DFT results

BaSrGa4Te8 (C2), +1.5% uniaxial strain along [001] / DFT-PBEsol / volume per atom 32.8 Å^3/atom
Zn₃S₂Se (C222), +2.4% [010] uniaxial strain, lateral dimensions fixed / Stillinger-Weber (force field) (remark: doubtful: it relaxed to a cell whose proportions differ from the given one's by over 8%) / ΔE vs. the undeformed cell 2.617 meV per atom / uniaxial stress (tension positive) 1.651 GPa
hcp copper (P6₃/mmc), under 9 GPa / DFT-PBE / lowest optical-branch frequency at the BZ center (negative for an imaginary mode) 117.5 cm-1
ordered CdScIn₀.₅Ga₀.₅O₄ (C2/m), biaxial ε∥ = -2%, (010) plane / WC / electron effective mass m* 0.25 m0